When Pr5Th3N8 (R-3m) is calculated with DFT (r2SCAN), the modulus of rigidity is 93 GPa and the Young's modulus is 233 GPa.

We ran DFT (r2SCAN) on MgHf₁₆Ni₃₁Al₁₆ (I4̄3m, No. 217) and found that its incompressibility is 169 GPa.

We ran r2SCAN+D4 on Ta₂Sb₃Se₂S₂ (P1̄, No. 2) and found that its maximum local moment m_max is 0.29 Bohr magnetons, its magnetization is 0.00 T, its abs(P(EF)) is 0.00 % and its magnetic energy difference ΔE = E_other − EFM (lowest-energy other order) is -21 meV per magnetic atom.

We ran RPBE on the (101̄4) Al₃C surface (R3̄m, No. 166) (remark: on (10−14), nearest to Al) and found that its activation barrier Ea for dissociating gaseous H₂ on the surface, calculated with the RPBE functional is 0.75 eV and its H₂ dissociation TS energy (RPBE) is 0.75 eV.

We ran DFT (r2SCAN) on the (112̄0) ScHfVAl₃ surface (R3m, No. 160) and found that its E_vac − EF is 4.36 eV.

We ran hybrid DFT (HSE06) on Yb₂Mo₃O₁₂ (P4̄2₁m, No. 113) and found that its theoretical band gap is 4.60 eV.

When Cs₁₂Ag₅CuSnTa₅Te₂₀Se₄ (F222, No. 22) is calculated with r2SCAN+rVV10, the modulus of rigidity is 6 GPa and the Young's modulus is 15 GPa.

When InV₃O₉ (P6̄c2, No. 188) is calculated with DFT (r2SCAN), the magnetic moment is 0.00 Bohr magnetons per atom.